Q: What does PET-OMAD-S (machine-learned potential) give for a neutral Pd vacancy defect in PtPd6Cu in Fm-3m (32-atom supercell, elemental reference states)?
A: The formation energy is 1.47 eV.

Task: estimate the DFT (PBEsol) result for a neutral Co vacancy defect (6-fold site) in Co2Al5 in P63/mmc (28-atom simulation cell, Co-rich chemical potentials).
Answer: formation energy 1.66 eV

Q: What does optB88-vdW give for a neutral F self-interstitial in KSnFBr2 in P21/m (30-atom supercell, elemental reference states) (remark: doubtful: it includes the strain energy of another functional's geometry)?
A: The formation energy is -1.40 eV.

Task: estimate the PET-MAD-S 1.6 (machine-learned potential) result for a neutral vanadium antisite on the Al site in V3W2Al in P4/mmm (24-atom supercell, elemental reference states).
Answer: formation energy 0.19 eV

Q: What does mBEEF give for a neutral interstitial B atom in CoGa5 in I4/mcm (24-atom simulation cell, Co-rich chemical potentials) (remark: doubtful: it includes the strain energy of another functional's geometry)?
A: The formation energy is 1.53 eV.

Q: What does HSE06 hybrid DFT give for a neutral O vacancy (next to 2 Hf and 1 Sn) in SrSnHf2O6 in R3 (30-atom cell, from the pure elements)?
A: The formation energy is 5.38 eV.

Q: What does r2SCAN+D3(BJ)-ATM give for a neutral Zr vacancy defect in Zr4MoIr3 in I4/mmm (32-atom supercell, elemental reference states) (remark: doubtful)?
A: The formation energy is 3.95 eV.

Q: What does HSE06 hybrid DFT give for a neutral Ca-on-Pd antisite (site 1 of 3) in Ca2Pd4Ga3Sb in P-4m2 (30-atom cell, from the pure elements) (remark: doubtful: it includes the strain energy of another functional's geometry)?
A: The formation energy is 2.49 eV.

Q: What does optB88-vdW give for a neutral S vacancy defect (next to 1 Hf, 1 Sn and 1 Zr) in HfZrSn2S8 in C2/m (24-atom supercell, elemental reference states)?
A: The formation energy is 1.81 eV.

Task: estimate the r2SCAN+D3(BJ) result for a neutral Ca vacancy defect (site 1 of 2) in Ca4MgSe5 in R-3m (30-atom supercell, elemental reference states).
Answer: formation energy 7.50 eV

Q: What does DFT (PBEsol) give for a neutral Cd vacancy (site 1 of 3) in Cd3ZnTe4 in Pm (32-atom cell, from the pure elements)?
A: The formation energy is 2.32 eV.

Q: What does DFT (PBEsol) give for a neutral interstitial O atom in Mg4La2IrCu in Amm2 (24-atom supercell, elemental reference states)?
A: The formation energy is -4.63 eV.

Task: estimate the HSE06 hybrid DFT result for a neutral La vacancy defect (site 1 of 5) in MgLa14Bi in P4/mmm (32-atom supercell, elemental reference states) (remark: doubtful: it includes the strain energy of another functional's geometry).
Answer: formation energy 1.39 eV

Q: What does PET-OMat-S (machine-learned potential) give for a neutral Ga-on-As antisite (next to 1 Al and 3 Ga) in Ga3AlAs2Sb2 in P1 (32-atom cell, from the pure elements)?
A: The formation energy is 1.58 eV.

Task: estimate the SOGGA11 result for a neutral Na vacancy defect (site 2 of 2) in Na2ScCrSe4 in P2/m (32-atom supercell, elemental reference states) (remark: doubtful: it includes the strain energy of another functional's geometry).
Answer: formation energy 2.17 eV

Q: What does MACE-MPA-0 (machine-learned potential) give for a neutral Si vacancy (5-fold site) in La2Ni4GeSi3 in P-4m2 (30-atom cell, from the pure elements)?
A: The formation energy is 2.56 eV.

Q: What does rev-vdW-DF2 give for a neutral Zr antisite on the Sn site in Ba2ZrSnO6 in Fm-3m (40-atom supercell, elemental reference states) (remark: doubtful: it includes the strain energy of another functional's geometry)?
A: The formation energy is -5.72 eV.

Q: What does DFT (PBEsol) give for a neutral Ni vacancy defect in SrNi2Si in Pmmn (32-atom supercell, elemental reference states)?
A: The formation energy is 1.21 eV.

Q: What does r2SCAN meta-GGA give for a neutral W vacancy defect (site 3 of 3) in NbW6Mo in P4/mmm (32-atom supercell, elemental reference states)?
A: The formation energy is 3.83 eV.

Q: What does SCAN give for a neutral Si vacancy defect in ZrPd2Si2 in I4/mmm (25-atom supercell, elemental reference states) (remark: doubtful: it includes the strain energy of another functional's geometry)?
A: The formation energy is 2.35 eV.

Task: estimate the r2SCAN meta-GGA result for a neutral interstitial O atom in Ti2TaW2N5 in P3m1 (40-atom supercell, elemental reference states).
Answer: formation energy 0.11 eV

Q: What does r2SCAN+SOC give for a neutral Ba vacancy defect in Ba2Pd3AgIn4 in C222 (30-atom supercell, elemental reference states) (remark: doubtful: it includes the strain energy of another functional's geometry)?
A: The formation energy is 3.08 eV.

Q: What does r2SCAN meta-GGA give for a neutral interstitial B atom in NiCu2 in P-3m1 (27-atom simulation cell, Cu-rich chemical potentials)?
A: The formation energy is 0.61 eV.

Task: estimate the r2SCAN meta-GGA result for a neutral interstitial H atom in Cd4HgZnTe6 in Cm (36-atom supercell, elemental reference states) (remark: doubtful).
Answer: formation energy 1.61 eV

Task: estimate the r2SCAN meta-GGA result for a neutral O self-interstitial in BaSrGeO4 in P21/m (28-atom supercell, elemental reference states).
Answer: formation energy 0.78 eV

Task: estimate the r2SCAN-L result for a neutral Al antisite on the In site in InAl2BN4 in P-42m (32-atom supercell, elemental reference states) (remark: doubtful: it includes the strain energy of another functional's geometry).
Answer: formation energy -3.93 eV

Task: estimate the PET-MAD-S 1.6 (machine-learned potential) result for a neutral Ra antisite on the Cd site in RaCdSbF in P4/nmm (32-atom supercell, elemental reference states).
Answer: formation energy 0.80 eV

Task: estimate the r2SCAN+SOC result for a neutral Hf vacancy (next to 3 C and 3 N) in Hf8C5N3 in R-3m (32-atom cell, from the pure elements) (remark: doubtful: it includes the strain energy of another functional's geometry).
Answer: formation energy 5.54 eV

Task: estimate the BEEF-vdW result for a neutral Ta-on-Fe antisite in Ta3Fe in Pm-3n (32-atom cell, Fe-rich).
Answer: formation energy 0.82 eV

Q: What does r2SCAN+SOC give for a neutral N vacancy defect (site 2 of 3) in Ga2NP in Cm (24-atom supercell, elemental reference states) (remark: doubtful: it includes the strain energy of another functional's geometry)?
A: The formation energy is 2.52 eV.

Q: What does r2SCAN+rVV10 give for a neutral Sc antisite on the In site (10-fold site) in Sc3Co2In4 in P-6 (27-atom supercell, elemental reference states) (remark: doubtful: it includes the strain energy of another functional's geometry)?
A: The formation energy is 0.07 eV.

Task: estimate the HSE06 hybrid DFT result for a neutral P self-interstitial in BaMnPF in P4/nmm (32-atom supercell, elemental reference states) (remark: doubtful: it includes the strain energy of another functional's geometry).
Answer: formation energy 2.66 eV